Simulation summary

According to GGA-PBEsol, rhombohedral TiSi3O8 in R3m has a formation energy from the elements of -2.86 eV per atom.

According to r2SCAN meta-GGA, orthorhombic ordered Hf0.5Zr0.25Ti0.25O2 in Pmm2 (remark: doubtful: it includes the strain energy of another functional's geometry) has a formation energy from the elements of -3.66 eV per atom.